Compound  Symmetry  Functional  Result
CuMg14AlO16  P4/mmm, no. 123  GW (G0W0 from r²SCAN)  quasiparticle weight at valence top 0.74; quasiparticle weight at conduction bottom 0.85
PtSnSe  Pca21, no. 29  GW (G0W0 from r²SCAN)  quasiparticle weight at valence top 0.78; quasiparticle weight at conduction bottom 0.78
orthorhombic Ru2Si3  -  GW (G0W0 from r²SCAN)  quasiparticle weight at valence top 0.79; quasiparticle weight at conduction bottom 0.75
SrZnSbF  P4/nmm, no. 129  GW (G0W0 from HSE06)  quasiparticle weight at valence top 0.79; quasiparticle weight at conduction bottom 0.80
Ga7AlP8  F-43m  GW (G0W0 from r²SCAN)  quasiparticle weight at valence top 0.78; quasiparticle weight at conduction bottom 0.80; calculated band gap with spin-orbit coupling 2.38 eV
Cu3VSe4  P-43m  GW (G0W0 from r²SCAN)  quasiparticle weight at valence top 0.71; quasiparticle weight at conduction bottom 0.68
Ag2HgSnSeS3  Cm, no. 8  GW (G0W0 from HSE06)  quasiparticle weight at valence top 0.76; quasiparticle weight at conduction bottom 0.79
Hf7ZrO16  P-1, no. 2  GW (G0W0 from r²SCAN)  quasiparticle weight at valence top 0.78; quasiparticle weight at conduction bottom 0.83; calculated band gap with spin-orbit coupling 6.04 eV
Cu2BeSnS4  I-42m, no. 121  GW (G0W0 from r²SCAN)  quasiparticle weight at valence top 0.68; quasiparticle weight at conduction bottom 0.74
Cu2CdSnSe3S  Cm, no. 8  GW (G0W0 from HSE06)  quasiparticle weight at valence top 0.73; quasiparticle weight at conduction bottom 0.77
In7AlAs8  F-43m, no. 216  GW (G0W0 from r²SCAN)  quasiparticle weight at valence top 0.74; quasiparticle weight at conduction bottom 0.76; calculated band gap with spin-orbit coupling 0.59 eV
AgCuHgSiS4  I-4, no. 82  GW (G0W0 from r²SCAN)  quasiparticle weight at valence top 0.71; quasiparticle weight at conduction bottom 0.78